Computed values

At the r²SCAN level, La2PdZnO6 in R-3, #148 shows an elastic constant C13 of 116.1 GPa, an elastic constant C33 of 245.6 GPa, an elastic constant C44 of 62.86 GPa, a ν (Hill average) of 0.333, a vL (polycrystal) of 5.862 km s⁻¹ and a S-wave velocity of the polycrystalline material of 2.933 km s⁻¹. According to HSE, TiAuAl in P-6m2 has an elastic constant C13 of 82.30 GPa, an elastic constant C33 of 226.5 GPa, an elastic constant C44 of 61.32 GPa, a ν (Hill average) of 0.294, a vL (polycrystal) of 5.061 km s⁻¹ and a S-wave velocity of the polycrystalline material of 2.733 km s⁻¹. According to HSE, CaAg2Ga in R-3m has an elastic constant C13 of 23.74 GPa, an elastic constant C33 of 34.67 GPa, an elastic constant C44 of 17.83 GPa, a ν (Hill average) of 0.267, a vL (polycrystal) of 3.431 km s⁻¹ and a S-wave velocity of the polycrystalline material of 1.935 km s⁻¹. At the GGA-PBEsol level, W2MoPt in P4/mmm, #123 shows an elastic constant C13 of 264.7 GPa, an elastic constant C33 of 411.1 GPa, an elastic constant C44 of 189.7 GPa, a ν (Hill average) of 0.318, a vL (polycrystal) of 5.215 km s⁻¹ and a S-wave velocity of the polycrystalline material of 2.692 km s⁻¹.